DFT results

* alpha-quartz SiO2, carbon–germanium complex (C(O)–Ge(Si)), charge -2, atom: Ge with 3 O at 1.78 to 1.80 Å and 1 C at 1.81 Å, part of the defect: r²SCAN ΔSCF (remark: such values missed their lab check) Ge 2p BE shift referenced to the germanium-on-silicon defect with charge 0 -2.84 eV, Ge 2p BE shift due to initial-state effects, relative to the Ge-on-Si defect at q = 0 -2.44 eV, core-hole screening contribution to the Ge 2p binding-energy shift with respect to substitutional Ge_Si with charge 0 -0.40 eV
* a-InGaZnO4 at a low density of 4.75 g/cm³, O atom (bonded to 1 Ga and 2 Zn; 3.77 Å from the defect) at an O vacancy (charge 0; the missing O was bonded to 3 In; nearest metals In at 1.7 Å, In at 1.9 Å, In at 2.0 Å, Zn at 3.1 Å and Zn at 3.4 Å): HSE06 on r²SCAN geometries (remark: such values missed their lab check; a learned potential made the glass; the sign means little, as η is near 1) ¹⁷O C_Q 4.64 MHz
* scission of surface-bound RuCl2(CO)2 into surface-bound RuCl2(CO) and CO on Ru(0001) predosed with O to 9.8 atoms/nm², surface cell area 1.02 nm²: r²SCAN+rVV10//rev-vdW-DF2 (remark: the same calculation in rev-vdW-DF2 missed its lab check on clean surfaces' barriers; the barrier may be too high, as the path starts above the reactants' lowest state) intrinsic activation energy of the surface step, from the adsorbed reactant 1.06 eV, coverage-induced shift of the transition-state energy from its clean-surface value, both relative to the gas phase 3.00 eV
* substitutional Ru impurity at a lattice site 3.7 Å beneath the (110) surface of Cu: rev-vdW-DF2 (remark: this method missed its lab check on pure metals) energy to replace one copper atom with ruthenium using the elemental solids as reservoirs 0.93 eV
* monoclinic HfO2 (P21/c), F on O's site next to Si on Hf's site, charge +1, at a 3-fold site of O, C1 symmetry, atom: the defect's Si, with 5 O as neighbours: RPBE at r²SCAN's lattice ω_E (stiffest axis, all other atoms clamped) 525 cm⁻¹
* Mo1 N1 (Pnma, No. 62), diffusion of interstitial hydrogen, tunnelling ignored, orientation not specified: r²SCAN + harmonic transition-state theory (remark: not checked against measurements; most of the impurity would be trapped at vacancies, so a measured diffusivity would be lower) diffusion coefficient ratio D(²H)/D(¹H) at 100 °C 1.02, diffusion coefficient ratio D(²H)/D(¹H) at 400 °C 0.87, diffusion coefficient ratio D(²H)/D(¹H) at 800 °C 0.78
* amorphous In-Zn-O with In:Zn = 1:5, Zn atom (bonded to 4 O at 1.91 to 2.07 Å), quenched sample no. 2, free of defects: DFT (r2SCAN) (remark: such values missed their lab check; a learned potential made the glass) electric quadrupole interaction constant C_Q(⁶⁷Zn) 24.7 MHz, quadrupolar asymmetry 0.66
* Si dangling bond with two Ge back bonds and one O back bond near the interface between a HfO2/SiO2 stack and Si0.75Ge0.25(001) strained to the Si lattice constant, 0.4 Å into the Si0.75Ge0.25 from interface 4, the lower (001) face of Si0.75Ge0.25 against SiO2, total charge 0, reaction: Si-H → bare Si + H on a nearby anion: DFT (r2SCAN) (remark: one path at one site in one model; the end is hardly a minimum; the products have a lower arrangement; only H's modes are counted, with one too many at the saddle; the same calculation in HSE06 missed its lab check) ZPE(TS) − ZPE(initial state), H isotope -0.030 eV, ΔZPE of the forward barrier for D -0.021 eV, zero-point energy correction to the reverse barrier for hydrogen -0.064 eV, zero-point energy correction to the reverse barrier for deuterium -0.045 eV, reaction ZPE change, products minus reactants, with ¹H 0.034 eV, ZPE correction to ΔE_rxn with D in place of H 0.024 eV